Computed values

| Formula | Symmetry | System | Method | Average volume per atom [Å^3/atom] |
|---|---|---|---|---|
| AlBN2 | Pmma | - | rev-vdW-DF2 | 11.7 |
| Bi4Ga4CdCu | C222 | 4.5 GPa | PBE | 24.5 |